freestanding Hf0.5Zr0.5O2 membrane with (010) faces and 6 cation layers, derived from the polar oIII polymorph (Pca2_1), polar c axis, alternating Hf/Zr planes, 2 × (O → NH) per 27 Å² surface cell on each side by PBEsol on r²SCAN+rVV10 geometries (remark: not checked against measurements) => specific surface energy (mean of both faces, relative to the crystal and free NH3 and H2O at 0 K) 2.75 J m⁻², relative energy (references: monoclinic P21/c bulk, free NH3 and free H2O, 0 K) 814.8 meV per cation, ΔE_bulk of the parent phase relative to the m-phase (P21/c) 55.2 meV per cation, ΔE_rxn of the bare slab with NH3, evolving H2O, per O exchanged for NH (negative if exothermic) 0.783 eV
a free-standing (011) film of 7 cation layers cut from monoclinic (P21/c) ZrO2, bare by LDA on r²SCAN+rVV10 geometries (remark: not checked against measurements) => specific surface energy (mean of both faces) 1.87 J m⁻², relative energy with the bulk monoclinic (P21/c) phase set to zero 633.2 meV per cation, magnitude of the vacuum-level offset between the two faces 0.37 eV